4H-silicon carbide (P63mc), Fe incorporated on the C sublattice, 4H stacking, cubic-like k site of C, charge +1, 1 unpaired electron, Fe relaxed away from the site like an interstitial beside a vacancy, free-carrier–phonon scattering omitted, averaged over crystal directions; r²SCAN + T-matrix and Boltzmann transport (remark: this method missed its lab check on dopants that give free carriers; the defect's scattering is probably a little low; leaves out scattering by the defect's spin or reorientation; may not be converged in the phonon mesh); κL at 300 K with 1 × 10¹⁷ defects/cm³ 425 W/m-K; phonon thermal conductivity at 300 K and a defect density of 1 × 10¹⁸ cm⁻³ 398 W/m-K; phonon contribution to the thermal conductivity at 300 K with 1 × 10¹⁹ defects per cm³ 293 W/m-K; lattice contribution to the thermal conductivity at 300 K with 1 × 10²⁰ defects per cm³ 146 W/m-K